ordered Mg<sub>0.5</sub>Hg<sub>0.5</sub>Se<sub>0.25</sub>S<sub>0.75</sub> [Fmm2] by PBEsol+D3(BJ) → hole effective mass (harmonic mean over directions) 0.331 mₑ, excess enthalpy over a mechanical mixture of P-4m2 MgHgS<sub>2</sub> and P-4m2 MgHgSe<sub>2</sub> 2.325 meV atom⁻¹
HfZrSiGeO8 [I-4] by r²SCAN → hole effective mass (harmonic mean over directions) 1.562 mₑ
ordered Al<sub>0.5</sub>In<sub>0.5</sub>P<sub>0.5</sub>As<sub>0.25</sub>Sb<sub>0.25</sub> [Pmm2] by PW91 → hole effective mass (harmonic mean over directions) 0.125 mₑ
CsRbO2 [Imm2] by PBEsol → hole effective mass (harmonic mean over directions) 1.796 mₑ, maximum zone-centre vibrational frequency of the computational cell 835.8 cm-1, excess enthalpy over a mechanical mixture of Immm CsO and Immm RbO 5.889 meV atom⁻¹
HfSnGe3SiN8 [Pm] by AM05 (remark: doubtful) → hole effective mass (harmonic mean over directions) 1.399 mₑ
Pb4SnTeS4 [Cm] by PBEsol (remark: doubtful: the gap is so narrow that the bands may be inverted) → hole effective mass (harmonic mean over directions) 0.099 mₑ
SnGeSi2O8 [Imm2] by r²SCAN → hole effective mass (harmonic mean over directions) 1.351 mₑ
NiTiCl6 [R3], sheet, 2 layers by PBEsol (remark: doubtful) → hole effective mass (harmonic mean over directions) 3.772 mₑ
Sn2SbS2I3 [Cmc21], sheet, 2 layers by rev-vdW-DF2 → hole effective mass (harmonic mean over directions) 1.746 mₑ
In<sub>6</sub>Se<sub>5</sub>S [Cm], isolated sheet, 1L by PBE+D3(BJ) (remark: doubtful) → hole effective mass (harmonic mean over directions) 4.181 mₑ
ordered W<sub>0.5</sub>Mo<sub>0.5</sub>Se<sub>0.5</sub>Te<sub>1.5</sub> [P2<sub>1</sub>/m], isolated sheet, 2-layer stack by rev-vdW-DF2 → hole effective mass (harmonic mean over directions) 0.559 mₑ
ordered Mg<sub>0.25</sub>Zn<sub>0.75</sub>S<sub>0.75</sub>Se<sub>0.125</sub>Te<sub>0.125</sub> [Cm] by PBEsol → hole effective mass (harmonic mean over directions) 0.450 mₑ, excess enthalpy over a mechanical mixture of Cm Zn<sub>8</sub>S<sub>6</sub>SeTe and Cm Mg<sub>8</sub>S<sub>6</sub>SeTe 38.16 meV atom⁻¹